DFT results

* OH-terminated 4H-SiC(0001) (one OH per surface Si atom), cell's unreacted O-H bonds (9, held in place) around the step O-H* + SiMe3(NMe2) → O-SiMe3* + HNMe2, supercell cross-section 1.0 nm²: PBEsol Born charges (remark: not checked against measurements; an idealized termination; the product may have lower forms; rough, from few k-points) total stretching-mode intensity IIR after the reaction step (surface-normal field) 37 km/mol
* tetragonal titanium trialuminide in I4/mmm, tetragonal, Ti_Al–Al_i complex, most stable of the geometries considered, tetragonal D0_22 (tI8) lattice: PBEsol + dilute-defect thermodynamics with r²SCAN vibrations (remark: not checked against measurements) log₁₀ of the thermal-equilibrium defect concentration per lattice site at 400 °C at exact stoichiometry -27.5, log10 of the equilibrium defect concentration per lattice site at 400 °C with 0.2 at.% excess Al -32.5, log10 of the equilibrium defect concentration per lattice site at 400 °C with 0.2 at.% excess Ti -22.6
* the Σ41 (540)[001] symmetric tilt grain boundary in fcc Au: DFT (PBEsol) (remark: not checked against measurements; may depend on the cell's size) separation energy 2.16 J/m2
* the aqueous equilibrium [Si(OH)4] + C2H5NO2 ⇌ [Si(C2H4NO2)(OH)3] + H2O, ligand, in any protonation state: acetohydroxamate: LC-ωPBE-D3(BJ)/SMD//B3LYP-D4 with no outer waters (remark: not checked against measurements, and ωB97M-V/SMD's mean absolute error on binding constants is 8.1 log units) log K value for the reaction at 25 °C -1.4
* dissociation of adsorbed OH into adsorbed H and O atoms on the Si-terminated (021) surface of C49-TiSi2 (lattice constants a < c < b): r²SCAN+rVV10//rev-vdW-DF2 (remark: not checked against measurements) ΔE_rxn (species adsorbed separately) -0.33 eV
* amorphous SiO2 with 4.1×10¹⁴ OH/cm², reaction O-H* + Ru(cymene)(chd) → O-Ru(cymene)(chd·H)* (Ru(cymene)(chd) = (1,3-cyclohexadiene)(p-cymene)ruthenium) at a full inhibitor layer of bis(dimethylamino)dimethylsilane (bound by SiMe2(NMe2)2 + H* → SiC4H12N* + C2H7N; 2.1 per nm²), less one molecule per cell,, simulation cell cross-section 1.45 nm²: HSE06-D3(BJ)//r²SCAN+rVV10 (remark: not checked against measurements; one patch of a glass that a learned potential made; the reference layer relaxed to a lower form; the slab has a lower form) transition-state energy referenced to the reactants at infinite separation -0.16 eV, activation barrier relative to the adsorbed state 0.88 eV, transition-state energy difference between the inhibited and uninhibited surfaces (inhibited − uninhibited, each at its best site) 0.50 eV, reaction energy from the separated reactants to the adsorbed products -0.26 eV
* isolated Xe⁰–La⁰ atom pair, lowest state found, referenced to the free atoms: scalar-relativistic ωB97M-V (remark: not checked against measurements) pair interaction energy at an interatomic distance of 0.8 Å 807.4 eV, pair interaction energy at an interatomic distance of 0.9 Å 522.5 eV, pair interaction energy at an interatomic distance of 1 Å 347.8 eV, pair interaction energy at an interatomic distance of 1.1 Å 241.1 eV, pair interaction energy at an interatomic distance of 1.2 Å 172.0 eV, pair interaction energy at an interatomic distance of 1.3 Å 124.5 eV
* [GeF2(OH)3]⁻ + H2O = [GeF2(OH)4]²⁻ + H⁺ (aqueous): ωB97M-V/SMD//B3LYP-D4 with 12 explicit outer waters (remark: this method missed its lab check; the method's mean absolute error on like measurements is 1.6 log units) acid ionization constant (pK_a) at 25 °C 9.7, standard Gibbs free energy of reaction at 25 °C 55.1 kJ/mol